DFT results

Crystal & Space group & Case & Method & Calculated band gap [eV] \\
\hline
MoNb₂Ti(110) slab & #225 & 4.5 Å film & HSE & 0.00 \\